{"formula": "NaCl-type potassium bromide", "xc": "HSE06 hybrid DFT", "calculated energy gap [eV]": 5.68, "lab value": "band gap 7.5 eV (NaCl structure, approximate value)"}
{"formula": "AcMgGeH", "sg": "P-6m2", "xc": "HSE06 hybrid DFT", "calculated energy gap [eV]": 1.00}
{"formula": "NaLiAl2Te4", "sg": "I-4", "xc": "HSE06 hybrid DFT", "calculated energy gap [eV]": 3.26}
{"formula": "CrBe4C3", "sg": "R-3m", "xc": "r2SCAN meta-GGA", "calculated energy gap [eV]": 0.00}